Calculated properties

Compound	Symmetry	System	Theory	Remark	Result	measured
BaTiAs$_2$O$_8$	C2/m, monoclinic	-	r2SCANh	-	theoretical band gap 4.05 eV	-
AuTlSe$_2$	P2$_1$/c, monoclinic	-	r2SCAN+rVV10	-	magnetic moment 0.00 μB/atom	-
Sb$_2$SeS$_2$	P2$_1$, monoclinic	-	r2SCAN+rVV10	-	density 4.53 g/cm³; energy above competing phases 38 meV/atom; cohesive energy 3.16 eV/atom	-
ScZnCsSe$_3$	Cmcm, orthorhombic	-	r2SCAN+rVV10	-	magnetic moment 0.00 μB/atom	-
Ti2O3F	Amm2	-	r2SCANh	-	largest atomic moment 0.65 μB; magnetisation 0.00 T; lead of parallel spins over the best other order -88 meV per magnetic atom	-
Rh$_3$MgH$_4$	P4/mmm, tetragonal	-	r2SCAN meta-GGA	-	magnetic moment 0.00 μB/atom	-
Ti$_2$CaNa$_2$O$_5$	C2/m, monoclinic	-	r2SCAN meta-GGA	-	volume 11.3 Å³/atom	-
C14 Laves phase Re$_2$Lu	-	-	r2SCAN meta-GGA	-	density 16.92 g/cm³; cohesive energy 6.82 eV/atom; states at Fermi level 0.68 per eV per atom	-
CuMo6Se8	R-3	-	r2SCAN meta-GGA	-	formation energy -0.54 eV/atom	-
FeF$_3$	P6/mmm, hexagonal	-	r2SCAN+U	-	density 3.01 g/cm³; energy above competing phases 19 meV/atom	FeF3 (D0_12, R-3c): density = 3.52 g/cm³
FeLiS$_2$	Pna2$_1$, orthorhombic	-	DFT (PBE)	-	formation energy -0.76 eV/atom	-
ZrNa$_2$O$_3$	C2/m, monoclinic	-	r2SCAN+rVV10	-	magnetic moment 0.00 μB/atom	-
Rb3LiBe4As4	Cm	temperature: 300	Boltzmann equation in PET-MAD, on a structure that the potential relaxed and DFT didn't	-	share of the lattice thermal conductivity that is tunnelling between modes at 300 K by the Boltzmann equation in a learned potential 11 %; share of the heat-carrying phonons' scattering that is by four-phonon collisions at 300 K by the Boltzmann equation in a learned potential 18 %; free path beyond which half of the heat is carried at 300 K by the Boltzmann equation in a learned potential 4.4 nm	-
BeMn$_6$B$_2$H	Fmmm, orthorhombic	-	r2SCAN meta-GGA	-	formation energy -0.15 eV/atom	-
SrNaAs	P-62m, hexagonal	-	r2SCAN meta-GGA	-	shear modulus 29 GPa; Young's modulus 69 GPa	-
Si$_2$O$_4$N	Cm, monoclinic	-	r2SCAN meta-GGA	-	magnetic moment 0.00 μB/atom	-
cotunnite-type TiO$_2$	Pnma, orthorhombic	-	r2SCAN meta-GGA	-	density 5.18 g/cm³; energy above competing phases 266 meV/atom; cohesive energy 6.52 eV/atom	TiO2 (phase not stated): cohesive energy = 6.29 eV per atom; TiO2 (rutile, P42/mnm): density = 4.2 g/cm³ (293 K)
Rb2KScF6	R3	compare: structure	PBE against the same structure	-	energy in PBE above the lower structure in its try's report 23 meV per atom	-
LuTlSe$_2$	R-3m, rhombohedral	-	DFT (PBE)	-	magnetic moment 0.00 μB/atom	-
alpha-Hg$_3$S$_2$Cl$_2$	-	-	DD-r2SCANH with spin-orbit coupling	-	theoretical band gap 3.74 eV	band gap = 2.56 eV (indirect)
CrB$_2$O$_4$	P2$_1$/c, monoclinic	double counting: following, kelvin: 600	PBEsol+DMFT at 600 K	-	magnetic ions' share of the states at the poorer edge of the gap by DMFT, taken as 0 if there is no gap or a wide band sets it 78 %; mean lasting moment of the Cr atoms by DMFT 3.9 μB	-
TaLaSr$_2$O$_6$	I4/m, tetragonal	-	HSE06 hybrid DFT	-	theoretical band gap 5.20 eV	-
Co$_6$W$_6$C	Fd-3m, cubic	-	r2SCAN meta-GGA	the magnetic order is undecided	largest atomic moment 1.65 μB; magnetisation 0.69 T; size of the spin polarisation at Fermi level 29 %	-
VCl$_2$	Pmma, orthorhombic	-	r2SCAN+U	-	magnetic moment 0.00 μB/atom	-